TASK run on an O vacancy with added H near the interface of SiO2 on GaN(1-100), 0.7 Å into the amorphous SiO2 from interface 1 (remark: one site in one model; a metastable level in HSE06; the passivant doesn't stay bonded at the defect; its depth differs with its charge; the same calculation in HSE06 missed its lab check) finished: E(+3/+2) − E_V, with E_V of GaN = 0.55 eV